DFT results

[DFT-HSE06] magnesium tin nitride (#122), (110)-oriented surface, 3.4 Å thick layer: average nearest-neighbor distance = 1.937 Å, height difference between the highest and lowest nuclei in the film = 1.822 Å, minimum atomic pair distance r_min = 1.922 Å
[DFT-r2SCAN] SrCaTi2O6 (I-42m), (100) surface, 5.4 Å film: average nearest-neighbor distance = 1.955 Å, height difference between the highest and lowest nuclei in the film = 4.573 Å, minimum atomic pair distance r_min = 1.773 Å
[DFT-HSE06] In2Al3P2As3 (#44), (100)-oriented surface, 4.1 Å thick layer: average nearest-neighbor distance = 2.396 Å, height difference between the highest and lowest nuclei in the film = 3.160 Å, minimum atomic pair distance r_min = 2.278 Å
[DFT-HSE06] CaHe2ZrF6 (#225), (110)-oriented surface, 9.0 Å thick layer: average nearest-neighbor distance = 2.246 Å, height difference between the highest and lowest nuclei in the film = 9.258 Å, minimum atomic pair distance r_min = 1.914 Å
[DFT-r2SCAN] CoCu2Al2 (#107), (110)-oriented surface, 6.3 Å thick layer: average nearest-neighbor distance = 2.474 Å, height difference between the highest and lowest nuclei in the film = 4.393 Å, minimum atomic pair distance r_min = 2.419 Å
[DFT-r2SCAN] HfTa2Ge2 (#127), (100)-oriented surface, 13.9 Å thick layer: average nearest-neighbor distance = 2.647 Å, height difference between the highest and lowest nuclei in the film = 12.48 Å, minimum atomic pair distance r_min = 2.577 Å
[DFT-r2SCAN] CaPd2InGa (#129), (100)-oriented surface, 4.3 Å thick layer: average nearest-neighbor distance = 2.596 Å, height difference between the highest and lowest nuclei in the film = 2.683 Å, minimum atomic pair distance r_min = 2.476 Å
[r2SCAN+D3(BJ)] InSbTe3 (#62), nanosheet, 1 ML: average nearest-neighbor distance = 2.772 Å, distance between the outermost atomic planes = 5.735 Å, cell length a = 4.403 Å, lattice constant b = 10.80 Å
[DFT-r2SCAN] Zn2ZrGe2 (#63), (110)-oriented surface, 11.2 Å thick layer: average nearest-neighbor distance = 2.626 Å, height difference between the highest and lowest nuclei in the film = 10.88 Å, minimum atomic pair distance r_min = 2.474 Å
[DFT-r2SCAN] Nb3WMo2 (Cm), (010) surface, 6.4 Å film: average nearest-neighbor distance = 2.605 Å, height difference between the highest and lowest nuclei in the film = 4.899 Å, minimum atomic pair distance r_min = 2.484 Å
[DFT-r2SCAN] CsMo3S3 (#176), (0001)-oriented surface, 11.0 Å thick layer: average nearest-neighbor distance = 2.620 Å, height difference between the highest and lowest nuclei in the film = 8.840 Å, minimum atomic pair distance r_min = 2.440 Å
[DFT-r2SCAN] Sc2Zr2N3 (#12), (001)-oriented surface, 10.9 Å thick layer: average nearest-neighbor distance = 2.161 Å, height difference between the highest and lowest nuclei in the film = 9.226 Å, minimum atomic pair distance r_min = 2.081 Å
[DFT-r2SCAN] MgZrPdZn (#216), (110)-oriented surface, 4.6 Å thick layer: average nearest-neighbor distance = 2.663 Å, height difference between the highest and lowest nuclei in the film = 2.582 Å, minimum atomic pair distance r_min = 2.599 Å
[DFT-r2SCAN] HfCo6Ga5 (Cmmm), (010) surface, 12.2 Å film: average nearest-neighbor distance = 2.473 Å, height difference between the highest and lowest nuclei in the film = 10.48 Å, minimum atomic pair distance r_min = 2.407 Å
[DFT-r2SCAN] Mn2ZrGe2 (I4/mmm), (100) surface, 7.5 Å film: average nearest-neighbor distance = 2.549 Å, height difference between the highest and lowest nuclei in the film = 6.348 Å, minimum atomic pair distance r_min = 2.426 Å
[DFT-r2SCAN] TaCu2Al (P4/mmm), (110) surface, 8.1 Å film: average nearest-neighbor distance = 2.530 Å, height difference between the highest and lowest nuclei in the film = 6.476 Å, minimum atomic pair distance r_min = 2.471 Å
[DFT-r2SCAN] Sc4Ag2ZnGa (#166), (11-20)-oriented surface, 7.1 Å thick layer: average nearest-neighbor distance = 2.832 Å, height difference between the highest and lowest nuclei in the film = 5.063 Å, minimum atomic pair distance r_min = 2.755 Å
[r2SCAN+D3(BJ)] PtPdSe4 (C2/m), sheet, 1 layer: average nearest-neighbor distance = 2.503 Å, distance between the outermost atomic planes = 2.662 Å, cell length a = 3.678 Å, lattice constant b = 6.367 Å
[DFT-PBEsol] RbMgCrBr6, (11-20) surface slab, ~10 Å thick, outermost Br replaced by Cl: average nearest-neighbor distance = 2.514 Å, distance between the outermost atomic planes = 9.720 Å, distance from a substituent to the closest unsubstituted atom of the slab = 2.295 Å
[DFT-r2SCAN] La3Cu2 (#139), (101)-oriented surface, 3.6 Å thick layer: average nearest-neighbor distance = 2.965 Å, height difference between the highest and lowest nuclei in the film = 2.665 Å, minimum atomic pair distance r_min = 2.893 Å
[DFT-r2SCAN] ZrNbSb (#139), (001)-oriented surface, 14.9 Å thick layer: average nearest-neighbor distance = 2.918 Å, height difference between the highest and lowest nuclei in the film = 12.00 Å, minimum atomic pair distance r_min = 2.911 Å
[DFT-PBEsol] Pr2NBi (#129), (100)-oriented surface, 4.6 Å thick layer: average nearest-neighbor distance = 2.417 Å, height difference between the highest and lowest nuclei in the film = 2.516 Å, minimum atomic pair distance r_min = 2.161 Å
[HSE06+D3] HfSSe (#8), nanosheet, 1 ML: average nearest-neighbor distance = 2.574 Å, distance between the outermost atomic planes = 3.236 Å, cell length a = 3.684 Å, lattice constant b = 31.86 Å
[DFT-r2SCAN] Sc5Rh4Sn (#123), (110)-oriented surface, 6.7 Å thick layer: average nearest-neighbor distance = 2.762 Å, height difference between the highest and lowest nuclei in the film = 4.788 Å, minimum atomic pair distance r_min = 2.613 Å
[DFT-PBEsol] RuCuO4, (010) surface slab, t_film ≈ 9 Å, surface ∥ parent {100}_tet, Se replacing the outermost O: average nearest-neighbor distance = 1.880 Å, distance between the outermost atomic planes = 9.809 Å, distance from a substituent to the closest unsubstituted atom of the slab = 2.319 Å
[DFT-r2SCAN] Li2TiO3 (C2/c), (010) surface, 4.3 Å film: average nearest-neighbor distance = 1.901 Å, height difference between the highest and lowest nuclei in the film = 3.632 Å, minimum atomic pair distance r_min = 1.768 Å
[DFT-r2SCAN] GaAl3N3As (#156), (11-20)-oriented surface, 6.5 Å thick layer: average nearest-neighbor distance = 1.909 Å, height difference between the highest and lowest nuclei in the film = 6.689 Å, minimum atomic pair distance r_min = 1.780 Å
[DFT-HSE06] BaSr2O3 (#71), (100)-oriented surface, 3.7 Å thick layer: average nearest-neighbor distance = 2.303 Å, height difference between the highest and lowest nuclei in the film = 2.072 Å, minimum atomic pair distance r_min = 2.278 Å
[DFT-r2SCAN] Sc2Rh6B (#225), (111)-oriented surface, 13.7 Å thick layer: average nearest-neighbor distance = 2.213 Å, height difference between the highest and lowest nuclei in the film = 11.48 Å, minimum atomic pair distance r_min = 2.034 Å
[DFT-PBEsol] Ir8Co (#139), (100)-oriented surface, 12.1 Å thick layer: average nearest-neighbor distance = 2.602 Å, height difference between the highest and lowest nuclei in the film = 10.56 Å, minimum atomic pair distance r_min = 2.536 Å
[DFT-PBEsol] InNbO4 (P2/c), (001) surface, 7.7 Å film: average nearest-neighbor distance = 1.920 Å, height difference between the highest and lowest nuclei in the film = 6.813 Å, minimum atomic pair distance r_min = 1.794 Å
[DFT-PBEsol] Fe2Co3Pt4 (#12), (001)-oriented surface, 15.0 Å thick layer: average nearest-neighbor distance = 2.518 Å, height difference between the highest and lowest nuclei in the film = 13.73 Å, minimum atomic pair distance r_min = 2.452 Å